monoclinic BeBiB3O7 (Pc) by r2SCAN => stabilisation energy of the self-trapped hole relative to the delocalised hole 0.70 eV, separation between the STH level and the top of the valence band 2.20 eV
Na2Te2O7 (Imma) by r2SCAN => stabilisation energy of the self-trapped hole relative to the delocalised hole 0.79 eV, separation between the STH level and the top of the valence band 1.90 eV